Computed values

A (110)-cut slab of nickel monoaluminide (ca. 8 Å thick, outermost aluminum exchanged for silicon) was studied in GGA-PBEsol, where its density of electronic states g(E) within roughly 0.2 eV on either side of the Fermi level equals 0.451 states/eV per atom.
AlIn2PAs2 (space group Cm) was studied in GGA-PBE, where its formation enthalpy equals -0.33 eV atom⁻¹.
A nanosheet of silicon monophosphide was studied in GGA-PBE, where its valence band maximum below the vacuum level equals 5.83 eV.
Within GGA-PBE, the (11-20) surface of WSiC2 (space group P3m1) (7.7 Å film) (remark: doubtful: it includes the strain energy of another functional's geometry) is found to have a specific surface energy of 2.10 J/m^2.
Within PBEsol+D3, NaHTeO4 (space group P2_1/c) (remark: doubtful) is found to have a calculated largest spacing between adjacent energy levels near the Fermi level of 2.334 eV.
Within PBE+D3(BJ), La4S3Te3 (space group Cm) is found to have a lattice parameter a of 7.631 Å, a cell length b of 4.405 Å and a lattice constant c of 19.38 Å.
Within GGA-PBE, Sn5K4Si7P12 (space group Pm) is found to have an average distance from Sn to its 3 nearest neighbors of 2.598 Å and an average distance from Si to its 3 nearest neighbors of 2.363 Å.
the cubic boron nitride (110) surface (5.1 Å thick layer) was studied in GGA-PBE, where its conduction band minimum below the vacuum level equals 3.88 eV. As measured, BN (cubic, F-43m) has an electron affinity of -0.3 eV.